Calculated properties

Formula & Case & Method & Remark & Transition-state energy (relative to the separated reactants) [eV] & Activation barrier (from the adsorbed state) [eV] & Shift of the transition-state energy by the inhibitor (inhibited less uninhibited surface, each at its best site) [eV] \\
\hline
clean (0001) surface of ruthenium & reaction Ru(EtCp)2 → C14H17Ru* + H* (by C-H scission; Ru(EtCp)2 = bis(ethylcyclopentadienyl)ruthenium) at a full inhibitor layer of 1,2,4-triazole (bound by triazole → C2H3N3*; 3.8 per nm²), surface cell area 1.57 nm² & r2SCAN+rVV10 & not checked against measurements; an unconfirmed saddle; the inhibitors move aside, over an unknown barrier & 0.16 & 1.05 & 2.45 \\